crystal & space group & method & ΔHf [eV/atom] \\
\hline
SrPd2In & P63/mmc & r²SCAN & -0.69 \\
monoclinic K2MgPd2O6 & C2/m, no. 12 & r²SCAN & -1.40 \\
V6SiC3 & P21/m & r²SCAN & -0.55 \\
rhombohedral NaRu(PO4)2 & R-3, no. 148 & r²SCAN & -1.92 \\